DFT (r2SCAN) predicts that ordered Hf1.75Zr0.25Al (Cm) has a formation energy of -0.23 eV per atom. PBEsol+D3(BJ) predicts that CsH2I (Pmmn) has a formation energy of -1.10 eV per atom. DFT (r2SCAN) gives InB3Sb2As2 (Amm2) a formation energy of 0.36 eV per atom. TM predicts that ordered Ba0.5Sr0.5Zn2 (Imm2) (remark: doubtful: it includes the strain energy of another functional's geometry) has a formation energy of -0.11 eV per atom. DFT (LDA) predicts that ordered Al1.5Ga0.5YN3 (P-6m2) (remark: doubtful: it includes the strain energy of another functional's geometry) has a formation energy of -1.20 eV per atom. DFT (r2SCAN) predicts that Al3Ag2Ba (P6/mmm) has a formation energy of -0.26 eV per atom. DFT (r2SCAN) gives SnInTi4C2 (P-6m2) a formation energy of -0.84 eV per atom. optB88-vdW predicts that ScFe2WN (P4/mmm) (remark: doubtful: it includes the strain energy of another functional's geometry) has a formation energy of -0.22 eV per atom. DFT (LDA) predicts that CuPtRhNb (I-4m2) has a formation energy of -0.48 eV per atom. DFT (LDA) gives CuHf2Ge (P4/mmm) a formation energy of -0.37 eV per atom. hybrid DFT (HSE06) gives CuCa2Si (Amm2) (remark: doubtful: it includes the strain energy of another functional's geometry) a formation energy of -0.31 eV per atom. r²SCAN+D3(BJ) gives cubic inverse perovskite Sr3SiO a formation energy of -1.51 eV per atom. PET-OMat-S (machine-learned potential) gives GaCd2AgTe4 (I-42m) a formation energy of -0.37 eV per atom. DFT (PBEsol) predicts that NiCu2ScB (P4/mmm) has a formation energy of -0.19 eV per atom. SCAN+rVV10 predicts that Al2C (P6_3/mmc) has a formation energy of -0.12 eV per atom. PET-MAD-S 1.6 (machine-learned potential) gives CsRbAuP (Ama2) a formation energy of -0.56 eV per atom. OFR2 gives TiMo3CN3 (P3m1) (remark: doubtful: it includes the strain energy of another functional's geometry) a formation energy of -0.82 eV per atom. DFT (PBEsol) gives dinickel silicide (Fm-3m) a formation energy of -0.43 eV per atom. In the lab, Ni2Si (anti-PbCl2 type, low-temperature form, Pnma) shows a formation enthalpy of -132 kJ/mol (298 K). hybrid DFT (HSE06) gives Zn6S3Se2Te (P3m1) a formation energy of -0.82 eV per atom. optB86b-vdW gives ordered YCo2Si0.5Ge0.5As (Amm2) (remark: doubtful: it includes the strain energy of another functional's geometry) a formation energy of -0.76 eV per atom. MACE-MPA-0 (machine-learned potential) gives Eu4Sb2O (I4/mmm) a formation energy of -1.64 eV per atom. DFT (r2SCAN) gives BeMgSrN2 (I4mm) a formation energy of -0.74 eV per atom. DFT (PBEsol) predicts that lithium zinc phosphate (I-4) has a formation energy of -2.21 eV per atom. MACE-MPA-0 (machine-learned potential) gives Zn3BeSTe3 (R3m) a formation energy of -0.50 eV per atom. hybrid DFT (HSE06) predicts that WTi5 (P4/mmm) has a formation energy of 0.15 eV per atom. r²SCAN-L predicts that Si2Al3 (R-3m) (remark: doubtful: it includes the strain energy of another functional's geometry) has a formation energy of 0.30 eV per atom. DFT (r2SCAN) gives SnAgCa2 (Fm-3m) a formation energy of -0.57 eV per atom. r²SCAN+SOC predicts that WTaGe2Si2 (Amm2) has a formation energy of -0.14 eV per atom. vdW-DF2 predicts that Au2PtPd3Hf2 (C222) has a formation energy of -0.71 eV per atom. DFT (r2SCAN) gives Ir3Ti2Mg (P4/mmm) a formation energy of -0.86 eV per atom. PET-OMAD-S (machine-learned potential) predicts that Pb4GeCSn2 (R3m) has a formation energy of 0.60 eV per atom. PET-OMAD-S+D3(BJ) (machine-learned potential) predicts that K2CdSiS4 (C2) has a formation energy of -1.09 eV per atom.